Simulation summary

Compound, Symmetry, Theory, Computed band gap Eg [eV]
ZnAgPSO3, P1, sX-LDA, 3.2